| Crystal | System | Functional | Remark | Result |
|---|---|---|---|---|
| initially bare monoclinic ZrO2(-111), after replacing 6.8 O per nm² by 2 Br each | reaction O(surface) + Br2(g) → 2 Br(surface) + 1/2 O2(g), 1.33 nm² cell | RPBE//r2SCAN+rVV10 | not checked against measurements; a rebuilt layer, which a real surface needn't reach | coverage-averaged reaction energy, 0 → this coverage 1.30 eV |
| Ni(111) + 4.8 S/nm² (adsorbed on the bare surface) | reaction H2S(g) → S(surface) + H2(g), surface area of 0.62 nm² per cell | r2SCAN+rVV10 | this method missed its lab check | coverage-averaged reaction energy, 0 → this coverage -2.08 eV |
| N adsorbed on clean NiAl(110), coverage 1.1 nm⁻² | reaction N(g) → N(surface), surface area of 0.92 nm² per cell | r2SCAN+rVV10 | this method missed its lab check | coverage-averaged reaction energy, 0 → this coverage -5.33 eV |
| bare buckled-dimer Si(100), p(2×2) cell, following fluorine adsorption to 6.8 × 10¹⁴ cm⁻² | reaction 1/2 F2(g) → F(surface), surface area of 1.18 nm² per cell | RPBE//r2SCAN+rVV10 | r2SCAN+rVV10 missed its lab check on metals | coverage-averaged reaction energy, 0 → this coverage -4.38 eV; ΔEr averaged over the coverage interval starting at 5.1 nm⁻² and ending at this coverage -4.39 eV |
| bare buckled-dimer Ge(100), p(2×2) cell, following fluorine adsorption to 4.7 × 10¹⁴ cm⁻² | reaction F(g) → F(surface), surface area of 1.28 nm² per cell | HSE06//r2SCAN+rVV10 | r2SCAN+rVV10 missed its lab check on metals | coverage-averaged reaction energy, 0 → this coverage -4.43 eV |
| initially bare AlN(10-10) surface at HCl coverage of 1.1 nm⁻² | reaction HCl(g) → HCl(surface, split or whole), surface area of 0.93 nm² per cell | HSE06//r2SCAN+rVV10 | not checked against measurements | coverage-averaged reaction energy, 0 → this coverage -3.27 eV |
| restructured clean β-Ga2O3(010) after a surface uptake of 2.9 HCl nm⁻² | reaction HCl(g) → HCl(surface, split or whole), surface area of 1.37 nm² per cell | RPBE//r2SCAN+rVV10 | not checked against measurements | coverage-averaged reaction energy, 0 → this coverage -1.78 eV; ΔEr averaged over the coverage interval starting at 0.7 nm⁻² and ending at this coverage -1.93 eV |
| Mo(110) + 3.6 Cl/nm² (adsorbed on the bare surface) | reaction Cl(g) → Cl(surface), surface area of 0.84 nm² per cell | r2SCAN+rVV10 | this method missed its lab check | coverage-averaged reaction energy, 0 → this coverage -4.60 eV |
| Ru(0001) + 4.0 O/nm² (adsorbed on the bare surface) | reaction O(g) → O(surface), surface area of 0.76 nm² per cell | RPBE//r2SCAN+rVV10 | r2SCAN+rVV10 missed its lab check | coverage-averaged reaction energy, 0 → this coverage -5.51 eV |
| reorganized amorphous HfO2 surface with F after removal of 2.5 O/nm² and addition of 2 F in place of each | reaction O(surface) + F2(g) → 2 F(surface) + 1/2 O2(g), surface area of 1.20 nm² per cell | HSE06//r2SCAN+rVV10 | not checked against measurements; a rebuilt layer, which a real surface needn't reach; one patch of a glass that a learned potential made; the slab may be too thin | coverage-averaged reaction energy, 0 → this coverage -4.63 eV |
| Al(110) + 17.8 Br/nm² (adsorbed on the bare surface) | reaction HBr(g) → Br(surface) + 1/2 H2(g), surface area of 0.90 nm² per cell | RPBE//r2SCAN+rVV10 | r2SCAN+rVV10 missed its lab check; a rebuilt layer, which a real surface needn't reach | coverage-averaged reaction energy, 0 → this coverage -0.74 eV |
| Cu(110) + 16.7 S/nm² (adsorbed on the bare surface) | reaction H2S(g) → S(surface) + H2(g), surface area of 0.72 nm² per cell | RPBE//r2SCAN+rVV10 | r2SCAN+rVV10 missed its lab check; a rebuilt layer, which a real surface needn't reach | coverage-averaged reaction energy, 0 → this coverage -0.34 eV |
| OH-covered am-InGaZnO4 in a rearranged geometry, with 0.9 × 10¹⁴ OH/cm² replaced by Br | reaction OH(surface) + 1/2 Br2(g) → Br(surface) + 1/2 O2(g) + 1/2 H2(g), surface area of 1.16 nm² per cell | rev-vdW-DF2//r2SCAN+rVV10 | not checked against measurements; one patch of a glass that a learned potential made | coverage-averaged reaction energy, 0 → this coverage 0.88 eV |
| monolayer MoS2, after replacing 2.9 S per nm² by O | reaction S(surface) + 1/2 O2(g) → O(surface) + 1/2 S2(g), 1.40 nm² cell | RPBE//r2SCAN+rVV10 | not checked against measurements | coverage-averaged reaction energy, 0 → this coverage -0.64 eV |
| hydroxylated rutile SnO2(110), with 4.7 terminal OH and 4.7 bridging OH per nm², after replacing 9.3 OH per nm² by Cl | reaction OH(surface) + HCl(g) → Cl(surface) + H2O(g), surface area of 1.29 nm² per cell | RPBE//r2SCAN+rVV10 | not checked against measurements; sensitive to the slab's thickness | coverage-averaged reaction energy, 0 → this coverage 0.12 eV; ΔEr averaged over the coverage interval starting at 7.0 nm⁻² and ending at this coverage 0.59 eV |
| F-modified α-Al2O3(0001) with 15.3 nm⁻² bridge-bonded F, after 2:1 F-for-O substitution of 4.4 O nm⁻² | reaction O(surface) + F2(g) → 2 F(surface) + 1/2 O2(g), surface area of 1.37 nm² per cell | rev-vdW-DF2//r2SCAN+rVV10 | not checked against measurements; a rebuilt layer, which a real surface needn't reach | coverage-averaged reaction energy, 0 → this coverage -3.65 eV |
| initially bare rutile TiO2(110), after replacing 0.9 O per nm² by 2 F each | reaction O(surface) + 2 HF(g) → 2 F(surface) + H2O(g), 1.15 nm² cell | rev-vdW-DF2//r2SCAN+rVV10 | not checked against measurements; a rebuilt layer, which a real surface needn't reach; sensitive to the slab's thickness | coverage-averaged reaction energy, 0 → this coverage -1.81 eV |
| Cl adsorbed on clean TiN(100), coverage 1.4 nm⁻² | reaction 1/2 Cl2(g) → Cl(surface), surface area of 0.71 nm² per cell | RPBE//r2SCAN+rVV10 | not checked against measurements | coverage-averaged reaction energy, 0 → this coverage -2.27 eV |
| W(110) + 10.6 Cl/nm² (adsorbed on the bare surface) | reaction HCl(g) → Cl(surface) + 1/2 H2(g), surface area of 0.85 nm² per cell | r2SCAN+rVV10 | this method missed its lab check | coverage-averaged reaction energy, 0 → this coverage -1.69 eV |
| (0001) surface of β-Si3N4 bearing 6.0 NH2 and 6.0 NH per nm², after 0.7 NH2 per nm² were replaced by F | reaction NH2(surface) + HF(g) → F(surface) + NH3(g), surface area of 1.50 nm² per cell | r2SCAN+rVV10 | not checked against measurements | coverage-averaged reaction energy, 0 → this coverage -1.04 eV |
| Ir(111) + 23.6 H/nm² (adsorbed on the bare surface) | reaction H(g) → H(surface), surface area of 0.76 nm² per cell | r2SCAN+rVV10 | this method missed its lab check | coverage-averaged reaction energy, 0 → this coverage -2.75 eV |
| reconstructed, F-bearing fluorinated wurtzite ZnO(10-10) surface with 6.0 HF/nm² adsorbed | reaction HF(g) → HF(surface, split or whole), surface area of 1.34 nm² per cell | RPBE//r2SCAN+rVV10 | not checked against measurements; a rebuilt layer, which a real surface needn't reach | coverage-averaged reaction energy, 0 → this coverage -0.60 eV; ΔEr averaged over the coverage interval starting at 4.5 nm⁻² and ending at this coverage -1.21 eV |
| initially clean diamond(100)-(2×1) with symmetric dimers after adsorption of 11.9 F atoms per nm² | reaction 1/2 F2(g) → F(surface), surface area of 1.01 nm² per cell | rev-vdW-DF2//r2SCAN+rVV10 | r2SCAN+rVV10 missed its lab check on metals; r2SCAN+rVV10's magnetism here may be an artefact | coverage-averaged reaction energy, 0 → this coverage -3.65 eV; ΔEr averaged over the coverage interval starting at 7.9 nm⁻² and ending at this coverage -3.41 eV |
| Cl adsorbed on clean GaAs(110), coverage 5.9 nm⁻² | reaction 1/2 Cl2(g) → Cl(surface), surface area of 1.35 nm² per cell | RPBE//r2SCAN+rVV10 | r2SCAN+rVV10 missed its lab check on metals; a rebuilt layer, which a real surface needn't reach | coverage-averaged reaction energy, 0 → this coverage -1.54 eV; ΔEr averaged over the coverage interval starting at 4.4 nm⁻² and ending at this coverage -1.76 eV |